Task: estimate the HSE06@PBE result for the (100) facet of alpha-cristobalite-like CO₂ (8.1-Å-thick slab).
Answer: theoretical bandgap 6.89 eV

In experiments on In2O3 (Ia-3), the ionisation energy is 8.15 eV.
Q: What does HSE06@PBE give for the (0001) facet of corundum-type In₂O₃ (9.8-Å-thick slab)?
A: The ionization potential (IP) is 7.62 eV.

Q: What does SevenNet-0 (machine-learned potential) give for Ge_{Al} (site 2 of 2) in GaAl₃As₄ (P3̄m1, no. 164) (substitution level 1/12)?
A: The substitutional energy is 0.71 eV.

Q: What does MACE-MPA-0 (machine-learned potential) give for Ta₃Nb₄VC₆N₂ (Cm, no. 8)?
A: The atomic volume is 11.3 Å3/atom.